Calculated properties

formula & symmetry & functional & remark & result \\
\hline
Fe contact on CdS(000-1) & - & r²SCAN with HSE06 band edges & this method failed a lab check: a barrier's change between two contacts on one III–V crystal; this method failed a lab check: a barrier's change between two nitrides or other such compounds on Si or Ge & barrier height Φ$_{Bn}$ 0.315 eV; barrier height Φ$_{Bp}$ 1.85 eV \\
hexagonal PbI$_{2}$(0001) [4H polytype] on a rhombohedral RbSmO$_{2}$(0001) substrate, lattice match 2 & - & r²SCAN+rVV10 with HSE06 band edges & 4f levels left out & E$_{v}$(PbI$_{2}$) - E$_{v}$(RbSmO$_{2}$) -1.94 eV; E$_{c}$(PbI$_{2}$) - E$_{c}$(RbSmO$_{2}$) -4.62 eV \\
Zr$_{2}$CuAl$_{5}$ & Pbam, no. 55 & r2SCAN meta-GGA & - & shear modulus of elasticity 88 GPa; Young's modulus 210 GPa \\
orthorhombic GeAsSe(001) on a cubic Lu$_{2}$O$_{3}$(100) substrate & - & r²SCAN+rVV10 with HSE06 band edges & - & E$_{v}$(GeAsSe) - E$_{v}$(Lu$_{2}$O$_{3}$) 2.70 eV; E$_{c}$(GeAsSe) - E$_{c}$(Lu$_{2}$O$_{3}$) -0.734 eV \\
monoclinic Co$_{2}$Al$_{9}$(001)/tetragonal Ba$_{2}$ZnN$_{2}$(110) stack & - & r²SCAN+rVV10 & - & shortest nearest-neighbor distance across the interface 1.90 Å; interface dipole potential step ΔV 2.26 eV \\
orthorhombic SrSn(010)/hexagonal MoTe$_{2}$(0001) stack & - & r²SCAN+rVV10 & this method failed a lab check: work of separation & work of separation per unit area 0.611 J m⁻² \\
film of fcc Al(111) on pyrochlore La$_{2}$Zr$_{2}$O$_{7}$(110), lattice match 2 & - & r²SCAN+rVV10 with HSE06 band edges & this method failed a lab check: a barrier's change between two metals on one substrate & barrier height Φ$_{Bn}$ 1.45 eV; barrier height Φ$_{Bp}$ 4.10 eV \\
Rb$_{2}$HfS$_{3}$ & Pnma, no. 62 & HSE06 hybrid DFT & - & calculated VBM–CBM gap 2.98 eV \\
orthorhombic BaSiO$_{3}$(001)/rhombohedral LaAlO$_{3}$(0001) stack & - & r²SCAN+rVV10 & - & work of separation per unit area 1.05 J m⁻²; shortest nearest-neighbor distance across the interface 2.42 Å; interface dipole potential step ΔV -0.696 eV \\
trigonal Ta$_{2}$C(0001)/tetragonal NaMgAs(001) stack, lattice match 2 & - & r²SCAN+rVV10 & - & shortest nearest-neighbor distance across the interface 2.84 Å; interface dipole potential step ΔV 2.96 eV \\
Cmcm CaAg(001) on P63/m Si3N4(10-10) & - & r²SCAN+rVV10 & - & shortest nearest-neighbor distance across the interface 2.34 Å; interface dipole potential step ΔV -2.25 eV \\
cubic CdTe(100) on a rock-salt CdO(100) substrate & - & r²SCAN+rVV10 with HSE06 band edges & - & E$_{v}$(CdTe) - E$_{v}$(CdO) 0.880 eV; E$_{c}$(CdTe) - E$_{c}$(CdO) 1.29 eV \\